Computed values

Calculations on YbRhIn₅ in P4/mmm with r2SCAN yield a states at the Fermi level per eV per atom of its element (Yb 5d) of 0.36, a states at the Fermi level per eV per atom of its element (Yb 4f) of 0.57, a states at the Fermi level per eV per atom of its element (Rh 4d) of 0.35, a states at the Fermi level per eV per atom of its element (In 5s) of 0.041 and a states at the Fermi level per eV per atom of its element (In 5p) of 0.22.
With r2SCAN, we obtain for Sc₂HfAuN in P4/mmm a computed band gap of 0.00 eV.
With r2SCAN, we obtain for AuIn₄ in Ccce a colour CIELAB (L*) of 93, a colour CIELAB (a*) of 0.00, a colour CIELAB (b*) of 0.00 and a colour CIELAB (C*) of 0.00.
Calculations on MnNi₃Ga₂ in P4/mmm with r2SCAN yield a states at the Fermi level per eV per atom of its element (Mn 3d) of 0.24, a states at the Fermi level per eV per atom of its element (Ni 3d) of 0.57, a states at the Fermi level per eV per atom of its element (Ga 4s) of 0.049 and a states at the Fermi level per eV per atom of its element (Ga 4p) of 0.22.
Calculations on Ti₅O₂ in C2/c with r2SCAN yield a resistivity times mean free path along worst axis of 40.3 ×10⁻¹⁶ Ω m².
With r²SCAN shifted to the HSE06 gap, we obtain for BeCr₂Se₄ in Fd3̄m a refractive index at long wavelengths of 3.03, an electronic permittivity of 9.18, a refractive index at 589 nm of 3.75, an onset of direct absorption at 1 per μm of 1.93 eV, a computed onset above band gap of 0.44 eV and an onset of direct absorption at 10 per μm of 2.29 eV.
Calculations on CaY₂Sc in P4/mmm with r2SCAN yield a colour CIELAB (L*) of 80, a colour CIELAB (a*) of 2, a colour CIELAB (b*) of 8 and a colour CIELAB (C*) of 8.
With r2SCAN, we obtain for GdBCO (Ba₂GdCu₃O₇) a plasma frequency of 2.18 eV, a rms Fermi velocity of 3.53 ×10⁵ m/s, a resistivity times mean free path of 38.1 ×10⁻¹⁶ Ω m², a lowest plasma frequency of 0.50 eV, a highest plasma frequency of 3.28 eV and a resistivity times mean free path along best axis of 17.9 ×10⁻¹⁶ Ω m².